Simulation summary

the transition state in the aqueous cleavage of the Si-Si bond of SiH(OH)2-SiH3 (a cluster model of silicon) by water (helped by H3PO4) (3 further explicit waters, etchant at 1 mol/L, direct path with no adduct; at this point: Si-O forms, Si-Si breaks and 2 H transfers) was studied in ωB97M-V/SMD//B3LYP-D4, where its Si-Si Wiberg bond order (bond to the leaving group) equals 0.31, its intrinsic atomic orbital charge on the central Si equals 1.58 e, its intrinsic atomic orbital charge on the leaving Si equals -0.23 e and its Si-O Wiberg bond order (forming bond) equals 0.64.